First-principles data

At the ωB97M-V/C-PCM//B3LYP-D4 level, the aqueous reaction CH3COOH + Ti(OH)3(OTi(OH)3) → Ti(OH)3(OC(O)(CH3)) + Ti(OH)4 (undissociated molecules at 1 mol/L in pure water, no explicit solvent) (remark: checked against only a few measurements) shows a Gibbs free energy of reaction at 25 °C of 21.5 kJ/mol.
At the r2SCAN level, F migration by the interstitial mechanism in Ta5N6 in P63/mcm (remark: not checked against measurements; the real crystal is probably full of vacancies, unlike this ideal one) shows a migration barrier for 3D diffusion without ZPE correction of 3.42 eV and an Em (3D diffusion, with ZPE) of 3.43 eV.
At the PBEsol level, (Zn, Sn)-codoped AlN in the rocksalt structure (12.5% and 12.5% of cation sites, respectively) (stress-free, Al36Zn6Sn6N48 SQS supercell, one configuration) (remark: not checked against measurements) shows an a-axis lattice constant of 4.164 Å.
According to r2SCAN with semicore states, the 18 Ga atoms in amorphous multicomponent oxide with In, Ga and Zn cations in a mole ratio of 1:1:2 (defect-free quenched configuration #7) (remark: such values missed their lab check; a learned potential made the glass) has a site-averaged absolute value of C_Q for ⁷¹Ga (all Ga sites) of 17.2 MHz and an average absolute ⁷¹Ga NQCC (C_Q) across the 17 sites bonded to 4 O atoms of 16.9 MHz.
At the HSEsol level, a pair made of Ga-site Li and Ga-site Sn (Li_{Ga}–Sn_{Ga}) in monoclinic gallium oxide (ground-state structure at each charge state q) (remark: not checked against measurements) shows a trace of the relaxation volume tensor for q = -1, EF at the VBM of 8.0 Å^3, an Ω_rel for q = -1 with EF at the conduction-band minimum of 0.9 Å^3, a sensitivity of the defect formation energy to biaxial tensile strain in the (001) plane, charge state -1, electron chemical potential at the VBM of -118 meV/% and a dE_f/dε (uniaxial stress ∥ [100], tensile ε > 0, q = -1, EF = E_VBM) of -28 meV/%.
At the HISS level, an O vacancy with added 2 H near the interface of amorphous SiO2 on β-Ga2O3(-201) (1.0 Å into the β-Ga2O3 from interface 1) (remark: one site in one model; a metastable level in HSE06; the passivant doesn't stay bonded at the defect; the defect moves or rebonds away from this site; a nearby site is lower; a lower state of another sort isn't counted; includes a wider rearrangement of the stack; its depth differs with its charge; the same calculation in HSE06 missed its lab check) shows a (+4/+3) trap energy level above the β-Ga2O3 valence band (ET − EV) of 2.99 eV.
According to DD-PBE0 on HSE06 geometries, a pair made of Hf-site W and Zr-site Y (W_{Hf}–Y_{Zr}) in ordered Hf0.5Zr0.5O2 in Pc, #7 (polar orthorhombic phase, Hf and Zr in alternate (001) planes, charge -1, spin 1, about C1 symmetry, nucleus: O with 1 W at 2.08 Å, 2 Zr at 2.14 to 2.25 Å and 1 Hf at 2.26 Å, 2.08 Å from the atom with the most spin) has a ¹⁷O A_iso of 0.63 MHz, a ¹⁷O anisotropic HFCC A_aniso (A∥ = A_iso + 2A_aniso) of 2.62 MHz, a quadrupolar coupling constant χ of oxygen-17 of -2.59 MHz and a net spin within the atom's Voronoi cell of 0.063 electrons.
At the LDA level, Pr-doped monoclinic ZrO2 (P21/c) with Pr on 12.5% of cation sites and charge-compensating vacancies on 3.12% of O sites (stress-free, Zr28Pr4O62 SQS supercell, one configuration) (remark: not checked against measurements) shows a mean optical dielectric constant of 5.17.